reaction Ru(hfac)2(CO)2* → Ru(CF3C(O)CC(CF3)O)(hfac)(CO)2* + H* on Ru(0001) precovered with 0.6 hfac per nm², 1.59 nm² cell, hfac: hexafluoroacetylacetonate / harmonic transition-state theory on rev-vdW-DF2 (remark: this method missed its lab check on clean surfaces' barriers; any barrier to entering the layer is left out; may be too fast, as any rise to the separated fragments isn't counted) / log10 of the reactive sticking coefficient at 300 °C, neglecting site blocking by the layer 0.0